Simulation summary

| crystal | space group | case | method | remark | result |
|---|---|---|---|---|---|
| Pb3SSe2 | P21/m | V(Se)^{0} (site 1 of 2), simulation box of 24 atoms | LDA | - | calculated energy of the lowest unoccupied state relative to the highest occupied state 0.000 eV |
| GaO | Immm | (010) surface, 6.0 Å film | SCAN+rVV10 | doubtful: it includes the strain energy of another functional's geometry | surface energy σ 0.78 J m⁻² |